DFT results

Calculations on CsSc5Al2Hf2N10 [P-3m1] with HSE06 yield a calculated band gap E_g of 0.9 eV.